NiAs-type MoN (space group P63/mmc) was studied in r²SCAN, where its lowest Γ-point phonon frequency excluding acoustic modes (imaginary reported as negative) equals 148.9 cm⁻¹. SiSeH<sub>2</sub> (space group P4/mmm) (at the lattice parameters of SiTeH<sub>2</sub>) was studied in rev-vdW-DF2, where its lowest Γ-point phonon frequency excluding acoustic modes (imaginary reported as negative) equals -285.8 cm⁻¹. Measurements on unstrained HfSiO4 (phase not stated) find an electronic permittivity of 3.8. Within PBE, hafnium orthosilicate (HfSiO<sub>4</sub>) (space group F-43m) (under biaxial strain of -2.4% in the (001) plane) is found to have a lowest Γ-point phonon frequency excluding acoustic modes (imaginary reported as negative) of -57.05 cm⁻¹, a direction-averaged optical dielectric constant of 2.236, a long-wavelength index of refraction (isotropic average) of 1.495 and an optical birefringence (extraordinary minus ordinary) of 0.030. ScInN2 (space group P4/mmm) (+2.4% uniaxial strain along [110]) was studied in PBEsol, where its lowest Γ-point phonon frequency excluding acoustic modes (imaginary reported as negative) equals 103.0 cm⁻¹.